Within GGA-PBEsol, Cd5HgS3TeSe2 (space group Cm) (-1.6% biaxial strain in the (001) plane) is found to have an E<sub>strain</sub> of 3.174 meV/atom and an average of the two in-plane principal stresses (tension taken as positive) of -1.066 GPa.

Within PET-MAD-S 1.6+D3(BJ) (machine-learned potential), Au<sub>3</sub>HfNaTe<sub>4</sub> (space group P-43m) (biaxial ε<sub>∥</sub> = +1.2%, (001) plane) is found to have an E<sub>strain</sub> of 1.387 meV/atom and an average of the two in-plane principal stresses (tension taken as positive) of 0.625 GPa.

delafossite CuGaO<sub>2</sub> (space group R-3m) ([11-20] axis strained uniaxially by +0.75%) was studied in r²SCAN, where its E<sub>strain</sub> equals 0.370 meV/atom and its longitudinal stress in uniaxial tension (+) or compression (−) equals 1.612 GPa.

Within PET-MAD-S 1.6 (machine-learned potential), CoTa<sub>2</sub> (space group I4/mcm) (biaxial ε<sub>∥</sub> = -2%, (110) plane) is found to have an E<sub>strain</sub> of 10.59 meV/atom and an average of the two in-plane principal stresses (tension taken as positive) of -5.611 GPa.

K2TaBr6 (space group Fm-3m) (+2.4% uniaxial strain along [110]) was studied in MACE-MPA-0 (machine-learned potential), where its E<sub>strain</sub> equals 0.506 meV/atom and its longitudinal stress in uniaxial tension (+) or compression (−) equals 0.187 GPa.

Al<sub>3</sub>InN<sub>4</sub> (space group Pm) (biaxial ε<sub>∥</sub> = +2%, (001) plane) was studied in GGA-PBEsol, where its E<sub>strain</sub> equals 9.620 meV/atom and its average of the two in-plane principal stresses (tension taken as positive) equals 6.652 GPa.

VPd3 (space group Pm-3m) (+4.5% uniaxial strain along [001]) was studied in PET-OMat-S (machine-learned potential), where its E<sub>strain</sub> equals 13.88 meV/atom and its longitudinal stress in uniaxial tension (+) or compression (−) equals 6.671 GPa.

Within SevenNet-0+D3(BJ) (machine-learned potential), BGaIn<sub>2</sub>NP<sub>3</sub> (space group P1) ((010) in-plane biaxial strain of +2%, no out-of-plane cell relaxation) is found to have an E<sub>strain</sub> of 8.546 meV/atom and an average of the two in-plane principal stresses (tension taken as positive) of 3.777 GPa.

Cl<sub>6</sub>InTl (space group C2) (biaxial ε<sub>∥</sub> = -3.6%, (001) plane) was studied in r²SCAN+D3(BJ), where its E<sub>strain</sub> equals 13.42 meV/atom and its average of the two in-plane principal stresses (tension taken as positive) equals -2.163 GPa.

Ag<sub>2</sub>CoSc<sub>3</sub> (space group P4/mmm) (biaxial ε<sub>∥</sub> = +1.5%, (001) plane) was studied in PET-OMat-S (machine-learned potential), where its E<sub>strain</sub> equals 2.123 meV/atom and its average of the two in-plane principal stresses (tension taken as positive) equals 1.253 GPa.

Hf<sub>2</sub>PtS<sub>2</sub>Se<sub>4</sub> (space group Cm) ([001] axis strained uniaxially by -1%) was studied in MACE-MPA-0+D3(BJ) (machine-learned potential), where its E<sub>strain</sub> equals 0.252 meV/atom and its longitudinal stress in uniaxial tension (+) or compression (−) equals -0.362 GPa.

Within PET-OMat-S (machine-learned potential), BiLa<sub>2</sub>Te<sub>2</sub>Y (space group Imm2) ([001] axis strained uniaxially by -1.2%) is found to have an E<sub>strain</sub> of 0.514 meV/atom and a longitudinal stress in uniaxial tension (+) or compression (−) of -0.424 GPa.